Computed values

According to DFT-r2SCAN, MnAg₂BaS₄ (I222) has an E_f of -0.9 eV atom⁻¹.

According to DFT-r2SCAN, V3W2Cr (Cmmm) has an EFG tensor eigenvalue V_zz for W of -2.86 ×10²¹ V/m², a W quadrupolar asymmetry parameter η_Q of 0.63, an EFG tensor eigenvalue V_zz for Cr of 1.19 ×10²¹ V/m², a Cr quadrupolar asymmetry parameter η_Q of 0.42, an absolute value of the nuclear quadrupole coupling constant of chromium of 4.31 MHz and a highest Cr NQR frequency of 2.22 MHz.

According to DFT-r2SCAN, Al₂PdBa (Cmcm) has an imaginary part of the dielectric constant due to interband transitions at 3 eV of 7.8 and an imaginary part of the dielectric constant due to interband transitions at 5 eV of 5.1.

At the DFT-r2SCAN level, Zr6N5 (C2/m) shows a perceptual lightness L* of 87, a CIE a* of -1, a CIE b* of 4 and a chroma in the CIE L*a*b* colour space of 4.

According to r²SCAN+U, alpha-Cr₂SrO₄ has an electron density-of-states effective mass of 2.7 m_0, a CB effective density of states at 300 K of 1.1e+20 per cm³, a CB1–CB2 separation within the CBM spin channel of 0.03 eV, a m_h* of 5.5 m_0, a hole DOS mass m_dh of 6.8 m_0 and a valence band effective density of states N_v at 300 K of 4.4e+20 per cm³.

At the DFT-r2SCAN level, LaSc2O4 (Cmcm) shows a ρ × λ (worst axis) of 105 ×10⁻¹⁶ Ω m².

At the r²SCAN+rVV10 level, K2HoErTe4 (P2/m) shows a K 3p orbital occupancy per atom of 6.0, a band center ε_3p − E_VBM of occupied K states of -13.87 eV, a Ho 5d orbital occupancy per atom of 1.8, an Er 5d orbital occupancy per atom of 1.8, a Te 5s orbital occupancy per atom of 1.7 and a band center ε_5s − E_VBM of occupied Te states of -10.23 eV.

At the DFT-r2SCAN level, MgAu6 (P4/mmm) shows a volume-normalised absorption cross-section of a small spherical particle in water over 400–700 nm of 27 μm²/μm³ and a volume-normalised absorption cross-section of a small spherical particle in water over 700–1350 nm of 3.4 μm²/μm³.

According to DFT-r2SCAN, GaPt₃La₂Ge₄ (P4̄m2) has an unscreened free-carrier plasma energy ħω_p of 4.58 eV, an unscreened plasma energy (minimum over polarisation directions) of 2.91 eV, a lowest-energy plasmon of 14.58 eV, a solar absorptivity of the opaque material of 44 %, a visible light transmittance of a 10 nm film of 27 % and a spectral width of the hyperbolic regime of 0.00 eV.

According to r²SCAN+U, Tm3U2O10 (C2/m) has a valence band effective density of states N_v at 300 K of 1e+21 per cm³, a VB1–VB2 splitting in the spin channel of the VBM of 1.38 eV and a depth of the opposite-spin valence-band top below the VBM of 1.37 eV.

According to DFT-r2SCAN, GaIn₃N₄ (Cm) has a single-crystal elastic constant C46 of -3.3 GPa.

According to DFT-r2SCAN, Os2Ge3 (Pbcn) has an E_f of -0.1 eV atom⁻¹.

According to DFT-r2SCAN, TlK₃Rb₂F₆ (C2/m) has a mean Bader charge on rubidium atoms of 0.88 e, a mean Bader charge on potassium atoms of 0.88 e, a mean Bader charge on thallium atoms of 0.81 e and a mean Bader charge on fluorine atoms of -0.87 e.

At the DFT-r2SCAN level, InZnSr (P6₃/mmc) shows an imaginary part of the dielectric constant due to interband transitions at 0.5 eV of 20, an imaginary part of the dielectric constant due to interband transitions at 0.75 eV of 15, an imaginary part of the dielectric constant due to interband transitions at 1 eV of 23, an imaginary part of the dielectric constant due to interband transitions at 1.25 eV of 25, an imaginary part of the dielectric constant due to interband transitions at 1.5 eV of 20 and an imaginary part of the dielectric constant due to interband transitions at 2 eV of 11.

At the DFT-r2SCAN level, Sr2YAu4Ga3 (P-4m2) shows an Y 4d orbital occupancy per atom of 2.2, a mean energy of the filled yttrium 4d states measured from the Fermi level of -2.51 eV, an Au 5d orbital occupancy per atom of 9.6, a mean energy of the filled gold 5d states measured from the Fermi level of -5.08 eV, a Ga 4s orbital occupancy per atom of 1.5 and a mean energy of the filled gallium 4s states measured from the Fermi level of -6.42 eV.

According to r²SCAN+rVV10, Tl4SrBr6 (R-3c) has a ΔE_hull of 47 meV per atom, a cohesive energy of the solid of 3.15 eV atom⁻¹, a crystallographic density D_x of 6.03 g/cc and a ΔH_f (incl. SOC) of -1.248 eV atom⁻¹.

At the DFT-r2SCAN level, In₃Ti₄Hf₂ (C2/m) shows a plasma frequency of 1.68 eV, a root-mean-square Fermi velocity of 2.19 ×10⁵ m/s, a resistivity–mean free path product (ρλ) of 42.4 ×10⁻¹⁶ Ω m², a lowest free-carrier plasma energy of 1.35 eV, a ħω_p (max) of 2.02 eV and a ρλ product along the best axis of 33.0 ×10⁻¹⁶ Ω m².

At the DFT-r2SCAN level, ErRb₃F₆ (Fm3̄m) shows an E_f of -3.5 eV atom⁻¹.

At the DFT-r2SCAN level, PbBa₃Cl₄F₄ (P4mm) shows an in-plane (ab) electron effective mass of 0.68 m_0 and an electron effective mass along c of 3.5 m_0.

At the r²SCAN+rVV10 level, Au2GaAlSe4 (I-4) shows an average electron effective mass of 0.06 m_0.

According to r²SCAN+U, ZnFe₂Se₄O₁₂ (Pc) has a hole effective mass along [010] of 2.9 m_0, a hole effective mass along a of 8.4 m_0 and a hole effective mass perpendicular to the ab plane of 41 m_0.

According to DFT-r2SCAN, Ni₄CaAsP₂ (P4/mmm) has a 3d-projected local density of states at the Fermi level per eV per calcium atom of 0.28, a 3d-projected local density of states at the Fermi level per eV per nickel atom of 0.71, a 4s-projected local density of states at the Fermi level per eV per arsenic atom of 0.030, a 4p-projected local density of states at the Fermi level per eV per arsenic atom of 0.46 and a 3p-projected local density of states at the Fermi level per eV per phosphorus atom of 0.29.

At the DFT-HSE06 level, HgFrF₄ (C2/c) shows a calculated direct band gap of 2.12 eV and a calculated SOC-corrected band gap of 2.06 eV.

According to DFT-r2SCAN, Pt₄La₃As₂ (C2/m) has a mean atoms-in-molecules (AIM) basin volume for La of 20.8 Å³, a mean atoms-in-molecules (AIM) basin volume for Pt of 24.6 Å³ and a mean atoms-in-molecules (AIM) basin volume for As of 21.7 Å³.